First-principles data

| compound | system | theory | remark | E_ads − E_ads(clean surface), positive if weaker [eV] |
|---|---|---|---|---|
| HCOOH adsorbed on Ru(0001) precovered with 3.1 Me-amd per nm² | 1.59 nm² cell, Me-amd: N,N'-dimethylacetamidinate | rev-vdW-DF2 | this method missed its lab check on clean surfaces; the clean surface's cell may differ in width; it binds differently on the clean surface | 0.38 |
| RhH(PF3)4 on O-precovered Rh(111) (7.6 O/nm²) | in-plane cell area 1.57 nm² | r2SCAN+rVV10//rev-vdW-DF2 | the same calculation in rev-vdW-DF2 missed its lab check on clean surfaces; an adsorbed state may be short-lived; it may split as it lands; the layer has a lower arrangement that the search missed; the search may have missed a lower arrangement of the layer; the slab's lower magnetic state isn't used; it binds differently on the clean surface | 1.35 |